Simulation summary

Formula	Case	Functional	Remark	Result
a-HfO₂ slab with 6.7 surface OH per nm²	reaction [C6H5FN]* + HfCl4 → Cl* + [C6H5FN]HfCl3 at a full inhibitor layer of FC6H4NH2 (bound by FC6H4NH2 + OH* → C6H5NF* + H2O; 3.3 per nm²), less one molecule per cell,, 1.19 nm² cell	r²SCAN+rVV10	not checked against measurements; one patch of a glass that a learned potential made	E(separated products) − E(separated reactants) -0.03 eV
pristine TiN(100)	reaction Ru(EtCp)(NC4H4) → C11H12NRu* + H* (by C-H scission, on the surface's metal atoms; Ru(EtCp)(NC4H4) = (ethylcyclopentadienyl)(pyrrolyl)ruthenium), 1.16 nm² cell	r²SCAN+rVV10	not checked against measurements	adsorbed-product state energy with respect to the isolated reactants -1.63 eV
Ru (0001), bare	reaction Ru(tmm)(CO)3 → Ru(tmm)(CO)2* + CO* (Ru(tmm)(CO)3 = tricarbonyl(trimethylenemethane)ruthenium) at a full inhibitor layer of acetone (bound by acetone → C3H5O* + ½ H2; 4.4 per nm²), 1.57 nm² cell	optB88-vdW//r²SCAN+rVV10	not checked against measurements; the inhibitors move aside, over an unknown barrier	adsorbed-product state energy with respect to the isolated reactants -2.00 eV
Cu (100), bare	reaction [C6H6N]* + Ru(EtCp)2 → EtCp* + [C6H6N]Ru(EtCp) (Ru(EtCp)2 = bis(ethylcyclopentadienyl)ruthenium) at a full inhibitor layer of aniline (bound by aniline → C6H6N* + ½ H2; 3.9 per nm²), 1.01 nm² cell	rev-vdW-DF2//r²SCAN+rVV10	not checked against measurements; a surface atom is drawn up, over an unknown barrier	E(separated products) − E(separated reactants) 3.09 eV
bare W(110)	reaction [C6H6N]* + MoF6 → F* + [C6H6N]MoF5* at a full inhibitor layer of aniline (bound by aniline → C6H6N* + ½ H2; 2.7 per nm²), 1.48 nm² cell	rev-vdW-DF2//r²SCAN+rVV10	not checked against measurements	adsorbed-product state energy with respect to the isolated reactants -1.54 eV
wurtzite-phase ZnO(0001) hydroxylated to a coverage of 5.6 bridge-bonded OH per nm²	reaction O-H* + HfCl4 → O-HfCl3* + HCl at a full inhibitor layer of butanethiol (bound by BuSH + OH* → C4H9S* + H2O; 5.5 per nm²), less one molecule per cell,, 1.44 nm² cell	rev-vdW-DF2//r²SCAN+rVV10	not checked against measurements; other bonds change too; the polar slab has an unscreened field	E(separated products) − E(separated reactants) 0.23 eV
amorphous TiO₂ with 4.1 OH·nm⁻² following the surface reaction O-H* + Ru(cymene)(chd) → O-Ru(cymene)(chd·H)*	reaction Ru(cymene)(chd·H)* + H2 → Ru(chd·H)(H2)* + cymene (with the co-reactant's H-H bond parted), 1.46 nm² cell	HSE06-D3(BJ)//r²SCAN+rVV10	not checked against measurements; one patch of a glass that a learned potential made	adsorbed-product state energy with respect to the isolated reactants 0.42 eV; E(separated products) − E(separated reactants) 1.45 eV; desorption energy of the gaseous by-product 1.03 eV
Si(110), with one H on each top Si atom	reaction Si-H* + HfCp(NMe2)3 → Si-Hf(NMe2)3* + CpH (HfCp(NMe2)3 = (cyclopentadienyl)tris(dimethylamido)hafnium), 1.25 nm² cell	rev-vdW-DF2//r²SCAN+rVV10	not checked against measurements; the gaseous product is hardly bound there	adsorbed-product state energy with respect to the isolated reactants 1.46 eV